Crystal	Space group	System	Method	Remark	Surface energy [J/m²]	observed
gamma-gallium	-	(100)-oriented surface	r2SCAN meta-GGA	perhaps lowered by a distortion	0.57	Ga (Cmce): mean surface energy = 0.77 J/m² (293 K)
Cu2CdSnTe2Se2	Fmm2	(011)-oriented surface	r²SCAN+rVV10	-	0.47	-
Sn4SbTe3	R-3m	(12-38)-oriented surface	r²SCAN+rVV10	-	0.43	-
AuIrTe4	P2/m	(100) surface	r²SCAN+rVV10	-	0.47	-
Sr2SF2	P-3m1	(01-11)-oriented surface	r2SCAN meta-GGA	-	0.42	-
V2Mn3Ga	Cmmm	(100)-oriented surface	r2SCAN meta-GGA	-	1.96	-
ordered PdIn0.5Ga0.5	P63/mmc	(10-16)-oriented surface	r2SCAN meta-GGA	-	1.23	-
OsPS	P21/c	(100)-oriented surface	r2SCAN meta-GGA	-	1.31	-